Simulation summary

crystal  system  functional  partial atomic charge (Hirshfeld) on Ni in product 1 [e]  length of the new H-H bond in the second product [Å]  second-product Mayer bond order for the new H-H bond
gas-phase abstraction Ni(Me-amd)2 + H → Ni(CH3NC(CH2)NCH3)(Me-amd) + H2  Me-amd: N,N'-dimethylacetamidinate  ωB97X-D3(BJ)  0.21  0.76  1.00